MgBe2N2 [P-3m1], electrons
functional: HSE06 + spin-orbit coupling
max. power factor/τ (T = 300 K): 17 ×10¹⁰ W/(m K² s)
max. power factor/τ (T = 600 K): 41 ×10¹⁰ W/(m K² s)
max. power factor/τ (T = 900 K): 68 ×10¹⁰ W/(m K² s)

Zn2GeSiN4 [P21], electrons
functional: r²SCAN + spin-orbit coupling
max. power factor/τ (T = 300 K): 2.1 ×10¹⁰ W/(m K² s)
max. power factor/τ (T = 600 K): 5.9 ×10¹⁰ W/(m K² s)
max. power factor/τ (T = 900 K): 10 ×10¹⁰ W/(m K² s)

NaMgSb [P4/nmm], electrons
functional: r²SCAN + spin-orbit coupling
max. power factor/τ (T = 300 K): 10 ×10¹⁰ W/(m K² s)
max. power factor/τ (T = 600 K): 32 ×10¹⁰ W/(m K² s)
max. power factor/τ (T = 900 K): 60 ×10¹⁰ W/(m K² s)

GeS2 [P42/nmc], holes
functional: HSE06 + spin-orbit coupling
max. power factor/τ (T = 300 K): 35 ×10¹⁰ W/(m K² s)
max. power factor/τ (T = 600 K): 70 ×10¹⁰ W/(m K² s)
max. power factor/τ (T = 900 K): 95 ×10¹⁰ W/(m K² s)

PdSnS [Pca21], holes
functional: HSE06 + spin-orbit coupling
max. power factor/τ (T = 300 K): 20 ×10¹⁰ W/(m K² s)
max. power factor/τ (T = 600 K): 45 ×10¹⁰ W/(m K² s)
max. power factor/τ (T = 900 K): 64 ×10¹⁰ W/(m K² s)

MgIn2SnO6 [R3], holes
functional: HSE06 + spin-orbit coupling
max. power factor/τ (T = 300 K): 23 ×10¹⁰ W/(m K² s)
max. power factor/τ (T = 600 K): 32 ×10¹⁰ W/(m K² s)
max. power factor/τ (T = 900 K): 32 ×10¹⁰ W/(m K² s)

ZnTe [F-43m], electrons
functional: r²SCAN + spin-orbit coupling
max. power factor/τ (T = 300 K): 11 ×10¹⁰ W/(m K² s)
max. power factor/τ (T = 600 K): 41 ×10¹⁰ W/(m K² s)
max. power factor/τ (T = 900 K): 88 ×10¹⁰ W/(m K² s)

LiInSi2O6 clinopyroxene, electrons
functional: r²SCAN + spin-orbit coupling
max. power factor/τ (T = 300 K): 2.8 ×10¹⁰ W/(m K² s)
max. power factor/τ (T = 600 K): 7.8 ×10¹⁰ W/(m K² s)
max. power factor/τ (T = 900 K): 14 ×10¹⁰ W/(m K² s)

AgNbO3 [Cmcm], electrons
functional: r²SCAN + spin-orbit coupling
max. power factor/τ (T = 300 K): 22 ×10¹⁰ W/(m K² s)
max. power factor/τ (T = 600 K): 60 ×10¹⁰ W/(m K² s)
max. power factor/τ (T = 900 K): 96 ×10¹⁰ W/(m K² s)

Na2MgB4N4H20 [I41/a], electrons
functional: r²SCAN + spin-orbit coupling
max. power factor/τ (T = 300 K): 4.6 ×10¹⁰ W/(m K² s)
max. power factor/τ (T = 600 K): 11 ×10¹⁰ W/(m K² s)
max. power factor/τ (T = 900 K): 15 ×10¹⁰ W/(m K² s)

skutterudite RhP3, electrons
functional: r²SCAN + spin-orbit coupling
remark: The undoped crystal's own electrons and holes change the coefficient by 10 μV/K or more up to 10²¹ per cm³ at 300 K, up to 10²¹ at 600 K and up to 10²¹ at 900 K, and the second set's often at heavier doping and lower temperature too. Those values hang on the overlap, and on giving electrons and holes the same relaxation time. r2SCAN can close a real gap. HSE06 gives these bands no gap
max. power factor/τ (T = 300 K): 6.0 ×10¹⁰ W/(m K² s)
max. power factor/τ (T = 600 K): 22 ×10¹⁰ W/(m K² s)
max. power factor/τ (T = 900 K): 34 ×10¹⁰ W/(m K² s)

KVO2(SeO4)·3H2O [P21], holes
functional: HSE06 + spin-orbit coupling
remark: The holes are so heavy that they may hop rather than move in bands, which the calculation assumes
max. power factor/τ (T = 300 K): 1.7 ×10¹⁰ W/(m K² s)
max. power factor/τ (T = 600 K): 0.99 ×10¹⁰ W/(m K² s)
max. power factor/τ (T = 900 K): 0.94 ×10¹⁰ W/(m K² s)

K3HoV2O8 [P-3m1], electrons
functional: HSE06
max. power factor/τ (T = 300 K): 10 ×10¹⁰ W/(m K² s)
max. power factor/τ (T = 600 K): 23 ×10¹⁰ W/(m K² s)
max. power factor/τ (T = 900 K): 31 ×10¹⁰ W/(m K² s)

La6Al2GeS14 [P3], holes
functional: HSE06 + spin-orbit coupling
peak relaxation-time-normalized power factor at room temperature with S at least 100 μV K⁻¹ in absolute value: 4.8 ×10¹⁰ W/(m K² s)

BaSrCaWO6 [P-1], electrons
functional: r²SCAN + spin-orbit coupling
max. power factor/τ (T = 300 K): 14 ×10¹⁰ W/(m K² s)
max. power factor/τ (T = 600 K): 36 ×10¹⁰ W/(m K² s)
max. power factor/τ (T = 900 K): 47 ×10¹⁰ W/(m K² s)

ScSbTe3 [Pnma], electrons
functional: r²SCAN + spin-orbit coupling
remark: The undoped crystal's own electrons and holes change the coefficient by 10 μV/K or more up to 10¹⁸ per cm³ at 600 K and up to 10¹⁹ at 900 K, and the second set's often at heavier doping and lower temperature too. Those values hang on the gap, and on giving electrons and holes the same relaxation time. r2SCAN usually makes a gap too narrow. HSE06 gives these bands a gap of 0.95 eV
max. power factor/τ (T = 300 K): 7.3 ×10¹⁰ W/(m K² s)
max. power factor/τ (T = 600 K): 13 ×10¹⁰ W/(m K² s)
max. power factor/τ (T = 900 K): 17 ×10¹⁰ W/(m K² s)

Al2SiTe [I-42d], holes
functional: r²SCAN + spin-orbit coupling
remark: The undoped crystal's own electrons and holes change the coefficient by 10 μV/K or more up to 10¹⁸ per cm³ at 900 K, and the second set's often at heavier doping and lower temperature too. Those values hang on the gap, and on giving electrons and holes the same relaxation time. r2SCAN usually makes a gap too narrow. HSE06 gives these bands a gap of 1.45 eV
max. power factor/τ (T = 300 K): 12 ×10¹⁰ W/(m K² s)
max. power factor/τ (T = 600 K): 39 ×10¹⁰ W/(m K² s)
max. power factor/τ (T = 900 K): 69 ×10¹⁰ W/(m K² s)

CdBeS2 [I-42d], electrons
functional: HSE06 + spin-orbit coupling
peak relaxation-time-normalized power factor at 600 K with S at least 100 μV K⁻¹ in absolute value: 5.8 ×10¹⁰ W/(m K² s)
peak relaxation-time-normalized power factor at 900 K with S at least 100 μV K⁻¹ in absolute value: 11 ×10¹⁰ W/(m K² s)

Cu2HgSnSe2S2 [C2], electrons
functional: HSE06 + spin-orbit coupling
max. power factor/τ (T = 300 K): 1.0 ×10¹⁰ W/(m K² s)
max. power factor/τ (T = 600 K): 3.0 ×10¹⁰ W/(m K² s)
max. power factor/τ (T = 900 K): 7.7 ×10¹⁰ W/(m K² s)

beta-NaFeO2-type LiGaS2, holes
functional: r²SCAN + spin-orbit coupling
max. power factor/τ (T = 300 K): 8.3 ×10¹⁰ W/(m K² s)
max. power factor/τ (T = 600 K): 21 ×10¹⁰ W/(m K² s)
max. power factor/τ (T = 900 K): 29 ×10¹⁰ W/(m K² s)

Sr3GeO [Pnma], electrons
functional: HSE06 + spin-orbit coupling
peak relaxation-time-normalized power factor at room temperature with S at least 100 μV K⁻¹ in absolute value: 4.4 ×10¹⁰ W/(m K² s)

cubic CaTiO3 [Pm-3m], electrons
functional: r²SCAN + spin-orbit coupling
peak relaxation-time-normalized power factor at room temperature with S at least 100 μV K⁻¹ in absolute value: 22 ×10¹⁰ W/(m K² s)

CdZnSi2P4 [I-4], holes
functional: r²SCAN + spin-orbit coupling
peak relaxation-time-normalized power factor at room temperature with S at least 100 μV K⁻¹ in absolute value: 21 ×10¹⁰ W/(m K² s)

CsYZnSe3 [Cmcm], electrons
functional: r²SCAN + spin-orbit coupling
max. power factor/τ (T = 300 K): 7.9 ×10¹⁰ W/(m K² s)
max. power factor/τ (T = 600 K): 19 ×10¹⁰ W/(m K² s)
max. power factor/τ (T = 900 K): 32 ×10¹⁰ W/(m K² s)

BaSr2MgSi2O8 [P-3m1], electrons
functional: r²SCAN + spin-orbit coupling
peak relaxation-time-normalized power factor at 600 K with S at least 100 μV K⁻¹ in absolute value: 7.6 ×10¹⁰ W/(m K² s)
peak relaxation-time-normalized power factor at 900 K with S at least 100 μV K⁻¹ in absolute value: 16 ×10¹⁰ W/(m K² s)

3R-AgScO2, holes
functional: HSE06 + spin-orbit coupling
max. power factor/τ (T = 300 K): 40 ×10¹⁰ W/(m K² s)
max. power factor/τ (T = 600 K): 81 ×10¹⁰ W/(m K² s)
max. power factor/τ (T = 900 K): 100 ×10¹⁰ W/(m K² s)

YBi2O4Cl [P4/mmm], holes
functional: r²SCAN + spin-orbit coupling
peak relaxation-time-normalized power factor at room temperature with S at least 100 μV K⁻¹ in absolute value: 11 ×10¹⁰ W/(m K² s)

Zn2SnO4 [P4122], electrons
functional: HSE06 + spin-orbit coupling
max. power factor/τ (T = 300 K): 2.1 ×10¹⁰ W/(m K² s)
max. power factor/τ (T = 600 K): 5.8 ×10¹⁰ W/(m K² s)
max. power factor/τ (T = 900 K): 11 ×10¹⁰ W/(m K² s)

Sr3Se2S [Immm], electrons
functional: r²SCAN + spin-orbit coupling
max. power factor/τ (T = 300 K): 10 ×10¹⁰ W/(m K² s)
max. power factor/τ (T = 600 K): 28 ×10¹⁰ W/(m K² s)
max. power factor/τ (T = 900 K): 49 ×10¹⁰ W/(m K² s)

Ag6SbAsS6 [R3], holes
functional: r²SCAN + spin-orbit coupling
max. power factor/τ (T = 300 K): 3.4 ×10¹⁰ W/(m K² s)
max. power factor/τ (T = 600 K): 9.1 ×10¹⁰ W/(m K² s)
max. power factor/τ (T = 900 K): 16 ×10¹⁰ W/(m K² s)

MgCd3Se4 [P-43m], electrons
functional: r²SCAN + spin-orbit coupling
max. power factor/τ (T = 300 K): 1.5 ×10¹⁰ W/(m K² s)
max. power factor/τ (T = 600 K): 4.1 ×10¹⁰ W/(m K² s)
max. power factor/τ (T = 900 K): 7.3 ×10¹⁰ W/(m K² s)

KBrF6 [R-3m], electrons
functional: HSE06 + spin-orbit coupling
max. power factor/τ (T = 300 K): 17 ×10¹⁰ W/(m K² s)
max. power factor/τ (T = 600 K): 20 ×10¹⁰ W/(m K² s)
max. power factor/τ (T = 900 K): 19 ×10¹⁰ W/(m K² s)